Computed values

In<sub>6</sub>NP<sub>5</sub> in P2, neutral In vacancy (next to 1 N), 24-atom cell by PBE => largest atomic spin magnetic moment 0.355 Bohr magnetons
TiMoAl4 in P2/m by PET-OMat-S (machine-learned potential) => bulk modulus 119 GPa
AlN<sub>2</sub>Sc in R-3m by HSE06 => calculated minimum direct energy gap 3.945 eV
HfZrO4, (010) film, about 10 Å thick (on the ordered crystal's own axes) by PBEsol => electron affinity (EA) 3.68 eV
CN<sub>5</sub>Ti<sub>6</sub> in P-1 by r2SCAN+D3(BJ)-ATM => density of states N(E) averaged over approximately E<sub>F</sub> ± 0.4 eV 0.383 states/eV per atom
Cd<sub>3</sub>Se<sub>4</sub>Zn in Pmm2 by revTPSS (remark: doubtful: it includes the strain energy of another functional's geometry) => formation energy per atom -0.56 eV per atom
Ru<sub>2</sub>Si<sub>3</sub>WZr<sub>3</sub> in Amm2 by PBEsol => a-axis length 3.498 angstrom, unit-cell parameter b 11.78 angstrom, c 6.912 angstrom
KLaO<sub>6</sub>Ti<sub>2</sub> (1 0 0) in I-42m, 8.3 Å film by PBE => surface formation energy 0.80 J/m²
delafossite CuO<sub>2</sub>Pr (11-20), 3.7 Å film by PBE => density of states N(E) averaged over approximately E<sub>F</sub> ± 0.2 eV 1.024 states/eV per atom, spin polarization P close to the Fermi level 100 %, largest atomic spin magnetic moment 1.876 Bohr magnetons
NaAu2 in Fd-3m, Cd substituting for Na, 1 in 8 by PET-OMAD-S (machine-learned potential) => substitution energy 0.67 eV
HfS<sub>4</sub>Zr in P-3m1, Sb substitutional on S (next to 3 Hf), 1 in 16 by AM05 (remark: doubtful: it includes the strain energy of another functional's geometry) => substitution energy 2.90 eV
Si<sub>8</sub>Ti<sub>3</sub>Zr in Amm2, neutral Ti-on-Si antisite defect (next to 4 Si, 2 Ti and 2 Zr), 36-atom cell, from the pure elements by PET-OMat-S (machine-learned potential) => defect formation energy 0.93 eV